r²SCAN run on Hf2Ga2Al3 (space group C2/m) finished: Fermi-level DOS including spin-orbit effects = 0.25 per eV per atom